First-principles data

r2SCAN meta-GGA run on barium difluoride (BaF₂) in No. 225, cubic fluorite phase, [111] tensile loading, zero lateral and shear stresses finished: d(Ba–F) of the most stretched bond at tensile strain ε = 0% = 2.682 Å, d(Ba–F) of the most stretched bond at tensile strain ε = 1% = 2.700 Å, d(Ba–F) of the most stretched bond at tensile strain ε = 2.5% = 2.728 Å, d(Ba–F) of the most stretched bond at tensile strain ε = 5% = 2.781 Å, d(Ba–F) of the most stretched bond at tensile strain ε = 7.5% = 2.842 Å, d(Ba–F) of the most stretched bond at tensile strain ε = 10% = 2.911 Å